crystal & symmetry & theory & formation energy [eV atom⁻¹] \\
\hline
MnPd3Zn4 & P4/mmm & DFT-r2SCAN & -0.46 \\
Cd1 I6 K2 Pb1 & R3 & r2SCAN+rVV10 & -1.06 \\
CsGdHgSe$_3$ & Cmcm, no. 63 & r2SCAN+rVV10 & -1.45 \\
LiPa3U3S8 & R-3m & DFT-r2SCAN & -1.78 \\
K$_6$Be$_8$O$_{11}$ & P$\bar{1}$, no. 2 & DFT-r2SCAN & -2.42 \\
RuMo$_2$S$_4$ & P$\bar{1}$, no. 2 & DFT-r2SCAN & -0.83 \\
PIO$_4$ & C2/c, no. 15 & DFT-r2SCAN & -1.38 \\
Hf$_4$Ir$_7$Ga$_6$ & Im$\bar{3}$m, no. 229 & DFT-r2SCAN & -0.78 \\